DFT results

GFN1-xTB (tight binding) predicts that bismuth telluride (BiTe) in F-43m has a relative energy E_rel (reference: P-3m1 structure) of 820.8 meV atom⁻¹.